Computed values

We ran DFT (PBEsol) on LiAlGe in F-43m and found that its incompressibility is 60 GPa. We ran DFT (PBEsol) on ordered Mg₀.₅Zn₀.₅Se in Pna2₁, orthorhombic and found that its incompressibility is 55 GPa. We ran PET-MAD-S 1.6 (machine-learned potential) on CdGa4P4S in R3m and found that its incompressibility is 74 GPa. We ran DFT (PBEsol) on Mg3ZrIr4 in P4/mmm and found that its incompressibility is 173 GPa. When Zn₄Sn₂TeSe₅ in C2/m, monoclinic is calculated with MACE-MPA-0 (machine-learned potential), the incompressibility is 36 GPa. When WRu₂Cu in Fm3̄m, cubic is calculated with PET-OMat-S (machine-learned potential), the incompressibility is 250 GPa. We ran DFT (PBEsol) on CoRu₇ in Fm3̄m, cubic and found that its incompressibility is 333 GPa. We ran DFT (PBEsol) on Sc₃C in P6₃/mcm, hexagonal and found that its incompressibility is 57 GPa. When TiNiCuAl in F-43m is calculated with MACE-MPA-0 (machine-learned potential), the incompressibility is 150 GPa. We ran HSE06 hybrid DFT on Sr₃MgN in Pm3̄m, cubic and found that its incompressibility is 34 GPa. When TaMoN₂ in P321, trigonal is calculated with PET-OMAD-S (machine-learned potential), the incompressibility is 310 GPa. We ran PET-OMat-S (machine-learned potential) on PtPdAgAl in P4mm, tetragonal and found that its incompressibility is 141 GPa. When Na₂MgZnAs₂ in P4̄m2, tetragonal is calculated with DFT (PBEsol), the incompressibility is 44 GPa. We ran PET-OMAD-S (machine-learned potential) on Pb₅Si₃ in Cm, monoclinic and found that its incompressibility is 38 GPa. We ran DFT (PBEsol) on Zn2Hg2SSe3 in P3m1 and found that its incompressibility is 59 GPa. We ran MACE-MPA-0 (machine-learned potential) on Hf₄Cr in I4/m, tetragonal and found that its incompressibility is 103 GPa. When Zr₃Zn₂In in P4/mmm, tetragonal is calculated with MACE-MPA-0 (machine-learned potential), the incompressibility is 94 GPa. When Rh₃CoGa₂ in P2/m, monoclinic is calculated with SevenNet-l3i5 (machine-learned potential), the incompressibility is 204 GPa. When RbNa₂As in Fm3̄m, cubic is calculated with AM05, the incompressibility is 20 GPa. When NbAl3 in P4/mmm is calculated with DFT (PBEsol), the incompressibility is 110 GPa. We ran DFT (PBEsol) on ZrPtPdMg in F4̄3m, cubic and found that its incompressibility is 150 GPa. When YCu₃B₂ in P6/mmm, hexagonal is calculated with DFT (PBEsol), the incompressibility is 166 GPa. We ran DFT (PBEsol) on CoPt₈ in I4/mmm, tetragonal and found that its incompressibility is 279 GPa. We ran PET-OMAD-S (machine-learned potential) on CsTlCu₂BrCl₃ in P1, triclinic and found that its incompressibility is 10 GPa.